## amorphous oxide with a metal composition of In:Ga:Zn = 2:2:1, O atom (bonded to 3 Ga at 1.81 to 1.90 Å), defect-free quenched configuration #2
r2SCAN with semicore states results
remark: such values missed their lab check; a learned potential made the glass
¹⁷O C_Q: 5.88 MHz

## amorphous In-Ga mixed oxide with a molar In-to-Ga ratio of 1:1, O atom (bonded to 1 In and 2 Ga; 3.73 Å from the defect) at interstitial H (charge -1; as a hydroxyl; nearest metals Ga at 2.3 Å, In at 2.5 Å, In at 2.8 Å, In at 3.1 Å and In at 3.4 Å)
HSE06 on r2SCAN geometries results
remark: such values missed their lab check; a learned potential made the glass; metals trap two of the electrons, and in HSE06 such forms are almost never as stable as charge +1; includes a lasting rearrangement of the glass
¹⁷O C_Q: 6.48 MHz

## underdense amorphous InGaZnO₄ of density 5.53 g/cm³, O atom (bonded to 1 In and 3 Zn; 3.90 Å from the defect) at an O vacancy (charge +2; the missing O was bonded to 1 Ga and 3 Zn; nearest metals Ga at 2.3 Å, Zn at 2.6 Å, Zn at 3.1 Å, Zn at 3.5 Å and Ga at 3.6 Å)
LAK on r2SCAN geometries results
remark: such values missed their lab check; a learned potential made the glass; the sign means little, as η is near 1
¹⁷O C_Q: 3.00 MHz

## amorphous oxide with a metal composition of In:Ga:Zn = 1:3:6, O atom (neighbours Ga at 1.88 Å (which has 4 O), Zn at 2.03 Å (4 O), Zn at 2.04 Å (4 O), Zn at 2.08 Å (3 O); 2.91 Å from the defect) at interstitial H (charge -1; as H on metal; nearest metals Zn at 1.7 Å, Zn at 1.7 Å, Zn at 2.9 Å, Ga at 3.0 Å and Zn at 3.3 Å)
r²SCAN results
remark: such values missed their lab check; a learned potential made the glass; usually not the lowest form at this charge; includes a lasting rearrangement of the glass
¹⁷O C_Q: -2.24 MHz
electric-field-gradient (EFG) asymmetry η: 0.62

## amorphous oxide with a metal composition of In:Ga:Zn = 3:2:1, O atom (bonded to 1 In and 2 Ga; 2.52 Å from the defect) at interstitial H (charge -1; as a hydroxyl; nearest metals Ga at 2.4 Å, In at 2.8 Å, In at 2.9 Å, In at 3.1 Å and Ga at 3.1 Å)
r²SCAN results
remark: such values missed their lab check; a learned potential made the glass; metals trap two of the electrons, and in HSE06 such forms are almost never as stable as charge +1; includes a lasting rearrangement of the glass
¹⁷O C_Q: 4.87 MHz
electric-field-gradient (EFG) asymmetry η: 0.44

## amorphous oxide with a metal composition of In:Ga:Zn = 1:4:1, O atom (bonded to 2 In and 2 Ga; 3.78 Å from the defect) at an O vacancy (charge 0; the missing O was bonded to 1 In and 2 Ga; nearest metals Ga at 1.3 Å, Ga at 1.6 Å, In at 2.2 Å, In at 3.4 Å and Ga at 3.4 Å)
r²SCAN results
remark: such values missed their lab check; a learned potential made the glass
¹⁷O C_Q: 2.10 MHz
electric-field-gradient (EFG) asymmetry η: 0.65

## amorphous oxide with a metal composition of In:Ga:Zn = 5:1:6, O atom (bonded to 2 In and 2 Zn; 3.14 Å from the defect) at an O vacancy (charge +2; the missing O was bonded to 2 In and 2 Zn; nearest metals Zn at 2.0 Å, Zn at 2.4 Å, In at 2.4 Å, In at 2.7 Å and Zn at 3.0 Å)
r²SCAN results
remark: such values missed their lab check; a learned potential made the glass
¹⁷O C_Q: -3.62 MHz
electric-field-gradient (EFG) asymmetry η: 0.62

## amorphous oxide with a metal composition of In:Ga:Zn = 3:1:2, O atom (bonded to 1 In, 2 Ga and 1 Zn; 2.63 Å from the defect) at interstitial H (charge -1; as H on metal; nearest metals Zn at 1.7 Å, Ga at 1.8 Å, In at 2.6 Å, Ga at 3.2 Å and Zn at 3.2 Å)
r²SCAN results
remark: such values missed their lab check; a learned potential made the glass; usually not the lowest form at this charge; the sign means little, as η is near 1
¹⁷O C_Q: 3.10 MHz
electric-field-gradient (EFG) asymmetry η: 0.96

## amorphous oxide with a metal composition of In:Ga:Zn = 1:1:2, O atom (bonded to 1 In, 1 Ga and 1 Zn; 3.27 Å from the defect) at interstitial H (charge -1; as a hydroxyl; nearest metals Zn at 2.3 Å, In at 2.5 Å, In at 2.8 Å, Zn at 2.8 Å and Ga at 3.1 Å)
r²SCAN results
remark: such values missed their lab check; a learned potential made the glass; it may ionize in a larger cell; metals trap two of the electrons, and in HSE06 such forms are almost never as stable as charge +1; includes a lasting rearrangement of the glass
¹⁷O C_Q: -2.91 MHz
electric-field-gradient (EFG) asymmetry η: 0.72

## amorphous In-Ga-Zn oxide (In:Ga:Zn = 5:1:3), O atom (bonded to 2 In and 2 Zn; 3.59 Å from the defect) at interstitial H (charge +1; as a hydroxyl; nearest metals Zn at 2.3 Å, Zn at 2.6 Å, In at 2.6 Å, In at 2.6 Å and Ga at 2.8 Å)
LAK on r2SCAN geometries results
remark: such values missed their lab check; a learned potential made the glass
¹⁷O C_Q: -2.18 MHz

## amorphous oxide with a metal composition of In:Ga:Zn = 4:2:3, O atom (bonded to 1 In, 1 Ga and 2 Zn; 3.54 Å from the defect) at interstitial H (charge -1; as a hydroxyl; nearest metals Zn at 2.4 Å, Zn at 2.6 Å, Ga at 2.7 Å, In at 2.8 Å and In at 2.8 Å)
LAK on r2SCAN geometries results
remark: such values missed their lab check; a learned potential made the glass; metals trap two of the electrons, and in HSE06 such forms are almost never as stable as charge +1
¹⁷O C_Q: -2.61 MHz

## amorphous oxide with a metal composition of In:Ga:Zn = 2:1:1, O atom (bonded to 2 In, 1 Ga and 1 Zn; 2.96 Å from the defect) at interstitial H (charge +1; as a hydroxyl; nearest metals In at 2.6 Å, Ga at 2.6 Å, In at 2.7 Å, Ga at 2.8 Å and In at 2.8 Å)
LAK on r2SCAN geometries results
remark: such values missed their lab check; a learned potential made the glass
¹⁷O C_Q: 2.37 MHz